{"formula": "oxygen vacancy (V_O) close to the interface between amorphous HfO2 and amorphous InGa3Zn2O8", "case": "5.0 Å into the amorphous InGa3Zn2O8 from interface 1, at a site bonded to 2 Ga + 1 Zn", "xc": "DFT-r2SCAN", "remark": "one site in one model; a metastable level in HSE06; the glass itself may hold the carrier; the same calculation in HSE06 missed its lab check", "transition level above valence band of amorphous InGa3Zn2O8 (+1/0) [eV]": 1.58}